| crystal | system | method | remark | result |
|---|---|---|---|---|
| amorphous InGaZnO4 with a low mass density of 4.75 g cm⁻³ | O atom (bonded to 2 In and 1 Ga at 1.83 to 2.25 Å), quenched structure 5, no defects | HSE06 on r2SCAN geometries | such values missed their lab check; a learned potential made the glass | ¹⁷O quadrupole coupling constant (C_Q) -3.69 MHz |
| thermal ALD of Ru on Ru(0001) from Ru(cymene)(chd), then O2, then H2 | doses: 10 Pa for 2 s then 100 Pa for 10 s then 100 Pa for 10 s, with 5 s purges, chd: 1,3-cyclohexadiene, cymene: p-cymene | a mean-field microkinetic model on RPBE//rev-vdW-DF2 (worse than guessing on published processes) | this model missed its lab check; the model has no sink for the precursor's carbon, so any that stays limits growth; no growth of Ru; that may be false, as this functional puts deposition too far uphill | net Ru GPC at 200 °C 0.00 atoms/nm²; net Ru GPC at 300 °C 0.00 atoms/nm² |
| one adsorbed gold atom on a dimerized Si(100)-(2×1) surface whose dimer atoms each carry a single hydrogen atom | - | r2SCAN+rVV10 | this method missed its lab check on barriers | lowest hopping diffusion barrier 0.909 eV |
| reaction HfHF(g) + e⁻ → HfH⁺(g) + F(g) + 2e⁻ | - | ωB97M-V//ωB97X-D3(BJ) | not checked against measurements; spin-contaminated | thermochemical threshold at 0 K 13.53 eV |
| gas-phase reaction InMe2Et → InMeEt + Me | - | ωB97M-V//PBE0-D3(BJ) | not checked against measurements | reaction enthalpy for bond cleavage at 298 K 268.3 kJ mol⁻¹; ΔG_rxn at 298 K and 1 bar 225 kJ mol⁻¹; ΔG_rxn at 500 K and 1 bar 194 kJ mol⁻¹; ΔG_rxn at 700 K and 1 bar 163 kJ mol⁻¹ |
| threefold-coordinated Si atom (O_3≡Si•) near the interface of SiO2 on Si(001) (model 4) | 3.8 Å into the amorphous SiO2 from interface 1, total charge 0, reaction: Si• + H2 → Si-H + H | RPBE | one path at one site in one model; the same calculation in HSE06 missed its lab check | barrier for the forward reaction 0.51 eV; back-reaction barrier, Eb,rev 0.08 eV; EFS − EIS 0.43 eV |
| cubic gallium(III) antimonide | Mo_i | r2SCAN+rVV10 with HSE06 band edges | an unsure finite-size correction; a lower state may be missing; spin-orbit coupling matters here, and is left out; less sure for a partly filled d or f shell; a charge may not be stable | (2+/1+) defect level above the top of the valence band 0.07 eV; (2+/1+) defect level below the bottom of the conduction band 0.81 eV |
| CH2CHCH* on Si-terminated CoSi2(111) | - | rev-vdW-DF2 | - | net QTAIM charge on the adsorbate -1.33 e; ΔΦ (after minus before adsorption) at one adsorbate per 1.12 nm² -0.47 eV; maximum harmonic vibrational wavenumber of the adsorbate 3047 cm-1 |
| HO2⁻-mediated Ge–Ge bond oxidation of the Ge model cluster GeH2F–GeH3 in water | stepwise oxidation mechanism, 3 additional explicit waters, etchant concentration 1 mol/L | r2SCAN-D4/SMD//B3LYP-D4 | this method missed its lab check; the change with temperature is unreliable; ωB97M-V's barriers for Ge and SiGe are far above those from measured etch rates | base-10 logarithm of the per-bond Eyring rate in s⁻¹ at 80 °C and an etchant concentration of 1 mol L⁻¹ 6.8 |
| a-InGaZnO (In:Ga:Zn = 1:3:6) | O atom (bonded to 1 In, 1 Ga and 2 Zn; 3.00 Å from the defect) at an O vacancy (charge 0; the missing O was bonded to 1 In, 2 Ga and 1 Zn; nearest metals Ga at 1.6 Å, Ga at 1.7 Å, Zn at 1.8 Å, In at 2.8 Å and Ga at 3.2 Å) | r²SCAN | such values missed their lab check; a learned potential made the glass | ¹⁷O quadrupole coupling constant (C_Q) 1.47 MHz; quadrupole asymmetry parameter η 0.48 |
| gaseous SiH2FBr | name: bromofluorosilane | ωB97X-D3(BJ) | - | Hirshfeld charge on Si 0.41 e; charge on each hydrogen atom by Hirshfeld partitioning -0.06 e; Hirshfeld charge on F -0.20 e; Hirshfeld charge on Br -0.09 e |
| transformation of SiH2(CH3)(SiH2OH) plus HF into SiH3(CH3) plus SiH2F(OH) under aqueous conditions | 1 M undissociated species in pure water, implicit solvent only | r2SCAN-D4/SMD//B3LYP-D4 | checked against only a few measurements; the continuum hydrates HF too weakly | Gibbs free energy of reaction at 25 °C -150.8 kJ mol⁻¹ |
| amorphous SiO2 with 4.1 OH/nm² | reaction O-H* + HfCp(OMe)3 → O-Hf(C5H5)(OMe)2* + MeOH (HfCp(OMe)3 = (cyclopentadienyl)trimethoxohafnium), 1.45 nm² surface unit cell, gas-phase pressure of 10 Pa | transition-state theory on r2SCAN+rVV10 | not checked against measurements; one patch of a glass that a learned potential made; the slab has a lower form | Ea for desorption of the gaseous product (Arrhenius, 250 °C) 0.54 eV; log10(ν_des / s⁻¹) of the gaseous product at 250 °C 16.9; log10 of the rate coefficient for desorption of the gaseous product in s⁻¹ at 250 °C 11.7 |
| the gas-phase reaction SnH3(SiH3) → SnH2 + SiH4 | - | ωB97M-V//PBE0-D3(BJ) | not checked against measurements | reaction enthalpy ΔHr at T = 298 K 97.4 kJ mol⁻¹; ΔG_rxn at 298 K and 1 bar 59 kJ mol⁻¹; ΔG_rxn at 500 K and 1 bar 33 kJ mol⁻¹; ΔG_rxn at 700 K and 1 bar 8 kJ mol⁻¹ |
| saddle point for O migration into the Al/Sc-terminated (111) surface of Al3Sc | most weakly bound O adatom at a coverage of 4.6 atoms/nm² (4 per cell), the rest remaining adsorbed, between its most stable surface site and its most stable subsurface site within 2.15 Å of the surface | rev-vdW-DF2 | - | z(O) − z(top atoms of clean surface) -0.11 Å; r(O–nearest Al) 1.77 Å; r(O–nearest Sc) 2.06 Å; minimum separation between this O and the remaining O adatoms 2.49 Å; q_Bader(O) -1.66 e |
| transition state of the gas-phase ligand metathesis of TiI4 with Al(C2H5)3 yielding Ti(C2H5)I3 and Al(C2H5)2I | step 2 of the 2-step singlet mechanism | ωB97X-D3(BJ) | - | Al–I distance (bond formed in the reaction) 2.53 Å; Mayer bond order of the Al–I bond formed in the reaction 0.90 |